Calculated properties

Compound	Symmetry	Case	Functional	Remark	Result
ordered Hf₀.₅Zr₀.₅O₂	P1̄	Ce atom occupying a Zr lattice site, ordered alloy	r²SCAN	this charge state isn't settled	distance between Ce and its nearest neighbor O in the +2 charge state 2.14 Å; Ce displacement from the ideal lattice site, charge state +2 0.21 Å; distance between Ce and its nearest neighbor O in the +1 charge state 2.14 Å; Ce displacement from the ideal lattice site, charge state +1 0.07 Å
zirconium(IV) silicate	I4₁/amd	Ce atom occupying a Zr lattice site	DD-RSH-CAM	this charge state isn't settled	distance between Ce and its nearest neighbor O in the -1 charge state 2.31 Å; Ce displacement from the ideal lattice site, charge state -1 0.00 Å
MgZnO2	Pmc21	Ce on Zn's site, an ordered alloy	HSE06	-	distance between Ce and its nearest neighbor O in the +2 charge state 2.10 Å; Ce displacement from the ideal lattice site, charge state +2 0.16 Å; distance between Ce and its nearest neighbor O in the +1 charge state 2.21 Å; Ce displacement from the ideal lattice site, charge state +1 0.09 Å
quartz-type germanium(IV) oxide	-	Ce atom occupying a Ge lattice site	HSE06	-	distance between Ce and its nearest neighbor O in the +2 charge state 1.96 Å; Ce displacement from the ideal lattice site, charge state +2 1.44 Å; distance between Ce and its nearest neighbor O in the +1 charge state 2.00 Å; Ce displacement from the ideal lattice site, charge state +1 1.12 Å; distance between Ce and its nearest neighbor O in the 0 charge state 2.07 Å; Ce displacement from the ideal lattice site, charge state 0 0.28 Å